Simulation summary

lead-doped 4H-SiC (P6_3mc) containing 3.0×10²¹ cm⁻³ of substitutional Pb_C (6.25% of that sublattice) (neutral impurity under periodic boundary conditions, hexagonal-layer site surrounded by 4 Si, site-symmetry group 3m, cell held at the undoped r2SCAN lattice, without spin-orbit coupling) was studied in DFT (r2SCAN) (remark: not checked against measurements; the structure may be peculiar to so small a cell; another form is close in energy, and other methods may prefer it; the doped cell is a semimetal), where its calculated mean energy of the second-lowest impurity band in the gap (above the valence band edge) equals 2.08 eV, its calculated bottom of the second-lowest impurity band in the gap (above the valence band edge) equals 1.49 eV, its calculated top of the second-lowest impurity band in the gap (above the valence band edge) equals 2.98 eV, its filling of the second-lowest impurity band in the gap equals 81 %, its share on Pb of the second-lowest impurity band in the gap equals 31 % and its share on Pb's neighbors of the second-lowest impurity band in the gap equals 25 %.